Calculated properties

the reaction Ru(EtCp)(dmpd)(g) + 14 (CH3)2NNH2(g) → Ru(s) + 14 CH3NCH2(g) + 14 HCN(g) + 24 H2(g), dmpd: 2,4-dimethylpentadienyl | CCSD(T) with measured sublimation enthalpies | ΔH_298K for the reaction: 17.40 eV
reaction Mo(N(CH3)2)4(g) + 2 CH3CH(CH3)OH(g) → Mo(s) + 2 CH3C(CH3)O(g) + 4 HN(CH3)2(g) | ωB97M(2) with measured sublimation enthalpies (remark: the same calculation in ωB97M-V missed its lab check) | ΔH_298K for the reaction: -0.75 eV